Calculated properties

nickel pyrovanadate (P2_1/c, #14) by r2SCAN+U => share of the positive part of the expansion at 300 K that modes with a negative Grüneisen parameter cancel, by r2SCAN+U 0.00 %, mean linear thermal expansion at 300 K in the full quasi-harmonic approximation by r2SCAN+U 6.9 10⁻⁶/K, product of Young's modulus and the square of r2SCAN+U's mean linear expansion at 300 K 6.8 J/(m³ K²)
perovskite CaCrO3 by r2SCAN+U => share of the positive part of the expansion at 300 K that modes with a negative Grüneisen parameter cancel, by r2SCAN+U 0.00 %, mean linear thermal expansion at 300 K in the full quasi-harmonic approximation by r2SCAN+U 9.1 10⁻⁶/K
CuV6O15 (P1) by r2SCAN+U => share of the positive part of the expansion at 300 K that modes with a negative Grüneisen parameter cancel, by r2SCAN+U 5 %, mean linear thermal expansion at 300 K in the full quasi-harmonic approximation by r2SCAN+U 7.0 10⁻⁶/K